Calculated properties

Within BEEF-vdW, TiSn₄S₈Se₂ (C2/m, No. 12) (remark: doubtful: it includes the strain energy of another functional's geometry) is found to have a formation energy from the elements of -0.54 eV/atom.
Within PBEsol+D3(BJ), β-B₂O₃ (Cmc2₁, No. 36) is found to have a formation energy from the elements of -2.48 eV/atom. Measurements on B2O3 (α (hexagonal), P3121) find a formation enthalpy of -1272.8 kJ/mol, or -2.6383 eV/atom (single crystal).
Within MACE-MPA-0 (machine-learned potential), Mg₄CdHgS₆ (P2/m, No. 10) is found to have a formation energy from the elements of -1.00 eV/atom.
CoWS₂Se₂ (P3̄m1, No. 164) was studied in TM (remark: doubtful: it includes the strain energy of another functional's geometry), where its formation energy from the elements equals -0.38 eV/atom.
Within DFT (PBEsol), La₂Pt₄InSn₃ (P4̄m2, No. 115) is found to have a formation energy from the elements of -0.88 eV/atom.
Within rev-vdW-DF2, Cu₂Se₃ (Cmcm, No. 63) is found to have a formation energy from the elements of 0.01 eV/atom.
kesterite ZnCu₂GeSe₄ was studied in SOGGA (remark: doubtful: it includes the strain energy of another functional's geometry), where its formation energy from the elements equals -0.30 eV/atom.
Within DFT (r2SCAN), W₅Se₈ (C2/m, No. 12) is found to have a formation energy from the elements of -0.31 eV/atom.
Within DFT (r2SCAN), cubic SnTiO₃ (initial space group: Pm-3m) (remark: doubtful: it includes the strain energy of another functional's geometry) is found to have a formation energy from the elements of -2.33 eV/atom.
MoPtGa (Cmmm, No. 65) was studied in OFR2 (remark: doubtful: it includes the strain energy of another functional's geometry), where its formation energy from the elements equals -0.22 eV/atom.
Within PET-MAD-S 1.6 (machine-learned potential), Nb₄W₂Si₃Ge (Immm, No. 71) is found to have a formation energy from the elements of -0.46 eV/atom.
Within optPBE-vdW, Cu₄Al₃ (R3, No. 146) (remark: doubtful: it includes the strain energy of another functional's geometry) is found to have a formation energy from the elements of -0.11 eV/atom.
Within r2SCAN-L, Ti8V (I4/mmm) (remark: doubtful: it includes the strain energy of another functional's geometry) is found to have a formation energy from the elements of 0.13 eV/atom.
HfMnGaC (P6̄m2, No. 187) (ferromagnetic order) was studied in DFT (PBEsol), where its formation energy from the elements equals -0.43 eV/atom.
PtCuO₄ (I4₁md, No. 109) was studied in DFT (r2SCAN) (remark: doubtful), where its formation energy from the elements equals -0.50 eV/atom.
Within DFT (r2SCAN), Bi₂InS₄Cl (C2/m, No. 12) is found to have a formation energy from the elements of -0.67 eV/atom.
Y2RuZnC (P4/mmm) was studied in optPBE-vdW, where its formation energy from the elements equals -0.49 eV/atom.
Ni₆Cu₂Sn₄BiSb (P1, No. 1) was studied in hybrid DFT (HSE06) (remark: doubtful: it includes the strain energy of another functional's geometry), where its formation energy from the elements equals -0.13 eV/atom.
Re₄Fe₂CoNi₃ (P4mm, No. 99) was studied in hybrid DFT (HSE06) (remark: doubtful: it includes the strain energy of another functional's geometry), where its formation energy from the elements equals 0.23 eV/atom.
Within rSCAN, Ta2IrGe2 (P4/mbm) (remark: doubtful: it includes the strain energy of another functional's geometry) is found to have a formation energy from the elements of -0.22 eV/atom.
COS (R3m, No. 160) was studied in HSE06+D3(BJ), where its formation energy from the elements equals -0.54 eV/atom.
Within r2SCAN+SOC, Pb₄MgS₂Se₃ (R3̄m, No. 166) is found to have a formation energy from the elements of -0.72 eV/atom.
Within hybrid DFT (HSE06), SnNi2SeS2 (C2/m) (remark: doubtful: it includes the strain energy of another functional's geometry) is found to have a formation energy from the elements of -0.41 eV/atom.
InAlN₂ (P3m1, No. 156) was studied in PET-OMat-S (machine-learned potential), where its formation energy from the elements equals -0.59 eV/atom.